First-principles data

PBEsol ΔSCF on r2SCAN+rVV10 geometries run on bare Ta(110), surface Ta atom (bonded to 10 Ta, and to Cl and W of the adsorbate; 0.2 Å above the adsorbate-free surface's top heavy atom) beside reacted WCl5 (split into ClW (on Ta) and 4 × Cl (on Ta)), coverage 0.81 per nm² (remark: its lab check passed, but had no case like this; other products may be lower) finished: binding energy of the Ta 4f7/2 photoemission line (zero at the Fermi level, calibrated using one measured line) = 22.20 eV, Ta 4f7/2 BE shift from the substrate signal = 0.64 eV
r2SCAN ΔSCF run on h-boron nitride, Mg_B-B_N pair, at the measured lattice, charge +3, atom: B with 3 N at 1.47 to 1.55 Å, part of the defect (remark: such values missed their lab check, which had only other elements; less sure, as charge may have moved towards the hole) finished: B 1s XPS chemical shift relative to the defect-free host = 4.46 eV, final-state contribution to the B 1s core-level shift relative to the perfect crystal = -0.58 eV
DFT (r2SCAN) run on O-site N near the a-Al2O3/a-InGaZn4O7 interface, at a depth of 0.3 Å in amorphous Al2O3 from interface 1, with 1 Al, 1 Ga and 2 Zn nearest neighbors (remark: one site in one model; a metastable level in HSE06; the glass itself may hold the carrier; includes a wider rearrangement of the stack; not converged with the cell's size; the same calculation in HSE06 missed its lab check) finished: (+1/0) charge transition level above the VBM of amorphous InGaZn4O7 = 0.16 eV
ωB97M-V//r2SCAN+rVV10 run on fluorinated monoclinic ZrO2(-111), with 18.0 F per nm², reaction Zr(dmae)2* + 2 F* → Zr vacancy + ZrF2(dmae)2(g) (dmae = 2-dimethylaminoethoxide) at a top Zr atom (originally bonded to 6 F; already out on the surface, 6.4 Å from its lattice site), in a rebuilt form of the surface, 1.33 nm² cell (remark: not checked against measurements; includes a rearrangement of the surface; the surface has many rebuilt forms, and lower ones may exist; the surface is metastable, as it has a lower form) finished: desorption energy of the volatile etch product = 4.32 eV